Formula, Space group, Functional, Result
GaAlAsSb, R3m, PBEsol, average volume per atom 25.9 Å³/atom
In2Mg2I3BrCl2, Fmmm, MACE-MPA-0 (machine-learned potential), B0 26 GPa
HgAg2Br2I2, P1, r²SCAN, wavenumber of the lowest-lying optical phonon at the Brillouin zone centre (negative if imaginary) 20.98 cm-1; mean clamped-ion dielectric constant 4.582; static refractive index n(0) averaged over directions 2.141
Zn2CdSeTe2, I-4m2, PBEsol, computed VBM–CBM gap 0.76 eV